{"formula": "CoAgCu", "sg": "C2/m", "case": "(001) surface, 13.5 Å film", "xc": "HSEsol", "density of states within about 0.2 eV of the Fermi level [states/eV per atom]": 0.275, "spin polarisation near the Fermi level [%]": -16.30}
{"formula": "ScInS3", "case": "neutral V(S) defect (next to 1 In and 2 Sc) in a sheet, 20-atom cell, from the pure elements", "xc": "r²SCAN", "formation energy [eV]": 2.12}
{"formula": "arsenopyrite-type RhP2", "sg": "P21/c", "case": "(100) surface, 15.8 Å film", "xc": "HISS", "electron affinity [eV]": 5.33}
{"formula": "ZrAg2In(110) slab", "sg": "Fm-3m, #225", "case": "7.1 Å film", "xc": "r²SCAN", "mean distance to the nearest neighbour [Å]": 2.896, "distance between the film's outermost nuclei [Å]": 5.089, "shortest distance between two atoms [Å]": 2.815}
{"formula": "Ca8Zn3CdSi4", "sg": "Pm-3m, #221", "xc": "r²SCAN", "formation energy [eV/atom]": -0.38}
{"formula": "KCa2BiO5", "sg": "Immm", "xc": "GGA-PBEsol", "highest zone-centre vibration of the computed cell [cm⁻¹]": 650.5}
{"formula": "HfTiIr4Ga2", "sg": "Cmmm", "xc": "PET-OMat-S (machine-learned potential)", "bulk modulus [GPa]": 219}
{"formula": "Ti3Ir2Zn3", "sg": "P-62m, #189", "case": "neutral Zn(i) defect, 24-atom cell", "xc": "mBEEF", "density of states within about 0.4 eV of the Fermi level [states/eV per atom]": 0.538}
{"formula": "ZrHgS2", "sg": "R-3m", "case": "(11-20) surface, 7.2 Å film", "xc": "SG4", "ionization energy [eV]": 5.16}
{"formula": "Ti4Nb4Si5Ge3", "sg": "Pm, #6", "case": "neutral V(Ge) defect (site 2 of 3), 32-atom cell, from the pure elements", "xc": "PET-OMat-S (machine-learned potential)", "formation energy [eV]": 1.90}
{"formula": "Sn3Sb2As(110) slab", "sg": "I4/mmm, #139", "case": "12.0 Å film", "xc": "GGA-PBEsol", "surface energy [J/m2]": 0.33}
{"formula": "Ta2AuAl(110) slab", "sg": "P4/mmm, #123", "case": "8.1 Å film", "xc": "HSE", "work function [eV]": 4.03}
{"formula": "RaHN", "sg": "I4mm, #107", "case": "neutral H(i) defect, 24-atom cell, from the pure elements", "xc": "r²SCAN", "formation energy [eV]": 1.56}
{"formula": "In6Al2P5Sb3", "sg": "Pm, #6", "case": "Ru(In) defect (site 5 of 6), 1 in 12", "xc": "optPBE-vdW", "calculated gap between filled and empty levels [eV]": 0.000}
{"formula": "Mg2Pt6B", "sg": "Fm-3m, #225", "xc": "PET-OMat-S (machine-learned potential)", "longitudinal speed of sound in a polycrystal [km/s]": 4.141, "transverse speed of sound in a polycrystal [km/s]": 1.959, "elastic Debye temperature [K]": 266.2}
{"formula": "ZrSnSSe3", "sg": "Pmn2_1, #31", "case": "two-dimensional structure, 1 layer", "xc": "HSE06+D3(BJ)", "remark": "doubtful: this k-mesh is coarse for a metal", "ionization energy [eV]": 6.49}
{"formula": "MgAg2SiTe4", "sg": "I-42m, #121", "case": "Na(Ag) defect, 1 in 8", "xc": "HSE", "calculated widest gap near the Fermi level [eV]": 1.441, "calculated gap between filled and empty levels [eV]": 1.441}
{"formula": "BaCuCrTeS2", "sg": "P2_1/m, #11", "xc": "r2SCAN+rVV10", "net magnetic moment [μB/atom]": 0.50}
{"formula": "CsLa2CuSe4", "sg": "Cmcm, #63", "case": "neutral La(i) defect, 32-atom cell", "xc": "r2SCAN+D3(BJ)-ATM", "remark": "doubtful: the moment doesn't fit the electron count, so bands are partly filled on this k-mesh", "net spin moment of the cell [μB]": 2.111, "largest spin moment on one atom [μB]": 0.466}
{"formula": "CaPdSi", "sg": "P2_1/c, #14", "case": "In(Pd) defect, 1 in 8", "xc": "HSE03", "density of states within about 0.4 eV of the Fermi level [states/eV per atom]": 0.310}
{"formula": "Cd9Al2Zn13O24", "sg": "Cm, #8", "case": "close pair", "xc": "SOGGA", "remark": "doubtful: it includes the strain energy of another functional's geometry", "interaction energy of the pair (negative for attraction) [eV]": 0.780}
{"formula": "MgLaNi4", "sg": "F-43m", "case": "neutral Mg vacancy, 24-atom cell", "xc": "r²SCAN", "density of states within about 0.4 eV of the Fermi level [states/eV per atom]": 0.839}
{"formula": "MgMoN2", "sg": "P63/mmc", "case": "Na substituting for Mo, 1 in 8", "xc": "DD-RSH-CAM", "calculated gap between filled and empty levels [eV]": 0.000}
{"formula": "zinc telluride (ZnTe)", "sg": "F-43m, #216", "xc": "GGA-PBEsol", "calculated widest gap near the Fermi level [eV]": 1.239, "calculated gap between filled and empty levels [eV]": 1.239, "lab value": "band gap 2.2 eV (sphalerite)"}